DFT results

In-on-Al substitutional defect near the amorphous Al2O3/amorphous InGa3Zn2O8 heterointerface, site in the amorphous Al2O3 film, 2.3 Å off interface 2, CN = 4 (O) | HSE06 (remark: one site in one model; a metastable level; involves a charge at which the stack's own anions bond to each other; this method missed its lab check) | thermodynamic charge-state transition energy (+2/+1) measured from the valence band top of amorphous InGa3Zn2O8: 1.40 eV | CTL (+2/+1) depth below the a-InGa3Zn2O8 CBM: 1.46 eV | thermodynamic charge-state transition energy (+2/+1) measured from the valence band top of amorphous Al2O3: 1.06 eV | CTL (+2/+1) depth below the a-Al2O3 CBM: 4.38 eV
oxygen interstitial close to the amorphous HfO2/amorphous InGa3Zn2O8 interface, 2.5 Å into amorphous HfO2 from interface 1, bonded to 2 Hf + 1 O at charge +2 and to 3 Hf + 1 Zn at charge -2 | HSE06 (remark: one site in one model; includes a wider rearrangement of the stack; the defect moves or rebonds away from this site; this method missed its lab check) | thermodynamic charge-state transition energy (0/-2) measured from the valence band top of amorphous InGa3Zn2O8: 2.43 eV | CTL (0/-2) depth below the a-InGa3Zn2O8 CBM: 0.43 eV | thermodynamic charge-state transition energy (0/-2) measured from the valence band top of amorphous HfO2: 1.89 eV | CTL (0/-2) depth below the a-HfO2 CBM: 3.67 eV